Calculated properties

formula  space group  case  functional  volume [Å³ per atom]
LaCoH$_6$  R$\bar{3}$m  under biaxial strain of -1% in the (0001) plane  r2SCAN meta-GGA  8.3